Simulation summary

SbTe (space group P-3m1, #164), substitutional Co impurity at the Sb site (CoSb) (site 1 of 3), site fraction 1/18 / HSE / theoretical HOMO-LUMO energy gap ΔE_HL: 0.000 eV